{"formula": "PbSnZr2O6", "sg": "#123", "xc": "GGA-PBEsol", "formation energy from the elements [eV/atom]": -2.47}